Calculated properties

| Crystal | Symmetry | System | Functional | Remark | Result |
|---|---|---|---|---|---|
| polar orthorhombic hafnium oxide | Pca2_1, no. 29 | Ti_Hf–N_O pair, charge 0, spin 1/2, on the O site with 3 Hf at a mean 2.10 Å, about C1 symmetry, nucleus: O with 3 Hf at 2.02 to 2.16 Å, 2.69 Å from the atom with the most spin | r2SCAN on HSE06 geometries | this charge is never the stable one; the electron may be partly the host's own | quadrupolar coupling constant χ of oxygen-17 1.68 MHz; integrated spin magnetization in the atom's Voronoi volume 0.040 electrons |
| α-cristobalite SiO2(101) with a single-silanol density of 4.9 nm⁻² | - | band of the antisymmetric C-H stretch of CH3 bonded to Si (6 modes per cell) at the reacting site after the step Hf-O-H* + SiMe3(NMe2) → Hf-O-SiMe3* + HNMe2 (earlier: HfCl4 binds at O-H and loses Cl as HCl, then H2O replaces the grafted group's Cl with OH, releasing HCl (three times)), 1.6 nm² cell | DFT-PBEsol | not checked against measurements; another conformer than in r2SCAN+rVV10; a dipole slope is far from the other methods'; the product may have lower forms; rough, from few k-points | absolute IR intensity A per cell (E ∥ surface, both directions summed) 330 km/mol |
| beta-silicon nitride | - | O_N–Hf_Si pair, charge +1, on the N site with 3 Si at 1.73 Å | DFT (r2SCAN) | such values missed their lab check | initial-state chemical shift of the N 1s binding energy with respect to the defect-free host, averaged over 2 atoms located 3.1 Å from the center of the defect 0.73 eV; initial-state chemical shift of the silicon 2p binding energy for one atom 3.2 Å from the centre of the defect, referenced to the perfect lattice 0.32 eV; initial-state chemical shift of the N 1s binding energy with respect to the defect-free host, averaged over 2 atoms located 3.3 Å from the center of the defect 0.75 eV; initial-state chemical shift of the nitrogen 1s binding energy for one atom 3.5 Å from the centre of the defect, referenced to the perfect lattice 0.50 eV |
| the reactant complex of the gas-phase ligand exchange TaI5 + Al(N(CH3)2)3 → Ta(N(CH3)2)I4 + Al(N(CH3)2)2I | - | singlet | PBE0-D3(BJ)//ωB97X-D3(BJ) | not checked against measurements | enthalpy relative to the separated reactants at 298 K -37.1 kJ/mol |
| clean m-ZrO2(-111) | - | ligand transfer O* + BBr3 → O-BBr2* + Br*, which hands Br to a top Zr atom (originally bonded to 6 O), 1.33 nm² cell | RPBE//r2SCAN+rVV10 | not checked against measurements; a higher saddle may lie on the way; the ligand ends on another atom; the saddle covers only a later part of the step; the saddle covers only part of the step | reverse activation energy 0.28 eV |
| 4H-SiC | P63mc | Ga on Si's site next to Mg on Si's site, 4H polytype, charge -1, spin 1, on the hexagonal site of Si and the quasi-cubic site of Si, about C1 symmetry, nucleus: Si with 4 C at 1.85 to 1.89 Å, 5.02 Å from the atom with the most spin | hybrid DFT (HSE06) | the ground state is unsure; the isotropic part lacks core polarization | eigenvalue of A(²⁹Si) closest to zero 14.1 MHz; middle principal silicon-29 HFC value by magnitude 14.3 MHz; ²⁹Si principal hyperfine coupling constant of largest magnitude 14.9 MHz |
| Mn_6 cluster on the clean RuAl(110) surface | - | unreacted with the surface | r2SCAN+rVV10 | this method missed its lab check; the program warned about an electronic state; the slab's magnetism may be an artefact | heaped or upright minus flat-lying energy difference 1.62 eV |
| F on O's site in amorphous In-Ga-Zn oxide (In:Ga:Zn = 1:3:2) | - | at an O site originally bonded to Ga at 1.84 Å, Ga at 1.85 Å, Zn at 1.99 Å | DD-PBE0 | a learned potential made the glass; not checked against measurements; one site in one model; it settled at another place or with other bonds | Fermi level, counted upwards from the conduction band minimum, at which the ion takes two electrons and parts into a neutral O vacancy and a distant ion (charge +1) -0.21 eV |
| wurtzite-phase Al0.67Sc0.33N (0001) layer between two grounded Ru (0001) contacts | - | 10 cation planes thick, ordered alloy with zigzag chains of the rarer cation, hcp Ru strained to fit the film, abrupt single-domain model | LDA on r2SCAN+rVV10 geometries | the same calculation in HSE06 missed its lab check | conduction-band offset from the electrode Fermi level (P away from the interface) 1.11 eV; electron barrier height for polarization directed toward the interface 1.41 eV; φBp at the interface where P points from the electrode into the film 1.68 eV; hole barrier height for polarization directed toward the interface 1.38 eV |
| dissociation of adsorbed CH3CH2OH to adsorbed CH2CH2OH and H on Rh(111) with 1.9 preadsorbed acetylacetonate ligands per nm² | - | 1.57 nm² cell, acac: acetylacetonate | RPBE//rev-vdW-DF2 | the clean surface's cell may differ in width | transition-state destabilization relative to the clean surface, both energies referenced to the gas (positive = less stable) 0.33 eV |
| SiO2 on (110)-oriented Si | - | Si atom (bonded to 2 O at 1.61 to 1.62 Å, 1 S at 2.11 Å and 1 Si at 2.33 Å; bonded to the added S; 1.3 Å into the amorphous SiO2 from the interface) at a Si dangling bond (backed by two O and one Si) with added SH (charge 0; 2.1 Å into the amorphous SiO2 from the interface) in a stack | HSE06 ΔSCF | atoms' shifts narrowly missed their lab check; one small model of the interface; the frozen core made Si's shifts 12% too large in test molecules; includes this model's interface dipole | BE(Si 2p) − mean BE(Si 2p inside defect-free Si) 2.25 eV |
| peracetic acid/HF-mediated oxidation of the Ge-Ge bond of GeH(GeH3)(OH)-GeH3 (cluster model for Ge) in water | - | 3 further explicit waters, etchant at 1 mol/L, its parts already together, multistep oxidation | ωB97M-V/C-PCM//B3LYP-D4 | this method missed its lab check | Gibbs free energy of the reactant complex relative to the separated reactants at 25 °C 29.7 kJ/mol; free energy ΔG of the reaction intermediate referenced to infinitely separated reactants (adduct, 25 °C) 26.6 kJ/mol; G_rel of the product complex (25 °C, reference: infinitely separated reactants) -357.8 kJ/mol |
| ordered Hf0.5Zr0.5O2 | Pc, no. 7 | La_Hf–F_O pair, polar orthorhombic phase, Hf and Zr in alternate (001) planes, charge +1, spin 1/2, on the O site with 1 Hf and 2 Zr at a mean 2.11 Å, about C1 symmetry, nucleus: Zr with 7 O at 2.01 to 2.35 Å, 2.11 Å from the atom with the most spin | PBEsol on HSE06 geometries | a lower, rearranged state exists; the isotropic part lacks core polarization | axial hyperfine parameter b of ⁹¹Zr (defined by A∥ = a + 2b) 0.68 MHz |
| alpha-alumina | - | La_Al–Ga_Al pair, charge -1, spin 1/2, about C1 symmetry, nucleus: O with 2 Al at 1.79 to 1.90 Å, 1 Ga at 2.12 Å and 1 La at 2.13 Å, 2.12 Å from the atom with the most spin | r2SCAN on HSE06 geometries | this charge is never the stable one; in a test radical the isotropic part was over 25% off the all-electron value | ¹⁷O isotropic hyperfine coupling constant -40.5 MHz; electron–nuclear dipolar coupling constant T for ¹⁷O (A∥ = A_iso + 2T) -6.47 MHz |
| gaseous Ti(NH2)2I2 | - | - | ωB97X-D3(BJ) | - | total dipole moment 3.63 D |
| amorphous Ga-Zn mixed oxide with a molar Ga-to-Zn ratio of 1:2 | - | Zn atom (bonded to 3 O; 3.89 Å from the defect) at an O vacancy (charge 0; the missing O was bonded to 1 Ga and 3 Zn; nearest metals Zn at 1.6 Å, Zn at 1.7 Å, Ga at 1.8 Å, Zn at 2.3 Å and Zn at 3.5 Å) | DFT (r2SCAN) | not checked against measurements; a learned potential made the glass; with the core hole its sign may differ | initial-state Zn 1s core-level binding energy shift relative to the Zn average in the defect-free film 0.95 eV; initial-state contribution to the Zn 1s binding energy shift, referenced to the same atom with no defect present 0.00 eV |